crystal  space group  case  functional  remark  result
MgLa₃Y₂  P4/mmm, tetragonal  uniaxially strained by -0.75% along [110]  OFR2  -  average volume per atom 33 Å^3/atom
TaNi₅  P6̄2m, hexagonal  -4.5% [0001] uniaxial strain, lateral dimensions fixed  GGA-PBEsol  without LO-TO splitting  top zone-centre optical mode 358 cm-1
L12 Pt₃Sn  -  -  r2SCAN+SOC  -  density of electronic states g(E) within roughly 0.2 eV on either side of the Fermi level 0.334 states/eV per atom; average band velocity magnitude at EF 2.593 10⁵ m/s
ScPtPdIn  Imm2, orthorhombic  -  WC  -  density of electronic states g(E) within roughly 0.4 eV on either side of the Fermi level 0.496 states/eV per atom
Bi₈Pd₃Rh  C2/m, monoclinic  -  PET-MAD-S 1.6 (machine-learned potential)  -  ΔEf -0.2 eV atom⁻¹
B₂NP  P3m1, trigonal  at 4 GPa  r²SCAN  -  computed Eg^dir 1.205 eV
Li2AgBiBr6  R3  -  r²SCAN  -  computed Eg^dir 3.277 eV
Li₄NBr  R3̄m, rhombohedral  -  GGA-PBEsol  doubtful  harmonic average of the effective mass of holes over crystal directions 0.933 mₑ
Na₃F₂Cl  P3̄m1, trigonal  -  B3LYP  -  computed Eg^dir 5.541 eV
ordered Zr₀.₇₅Ti₀.₂₅S₂  R3̄m, rhombohedral  -  r²SCAN  -  ρ 3.505 g/cc; nearest-neighbor distance averaged over all atoms 2.501 angstrom; lattice constant a 7.377 angstrom; c lattice constant 17.43 angstrom; average distance from Ti to its 6 nearest neighbors 2.456 angstrom; average distance from Zr to its 6 nearest neighbors 2.564 angstrom
CsRbAuSb  P2₁/m, monoclinic  -  r2SCAN+rVV10  -  average volume per atom 39 Å^3/atom
NbCoSi₂  P4/nmm, tetragonal  -  HSE12s  -  average volume per atom 13 Å^3/atom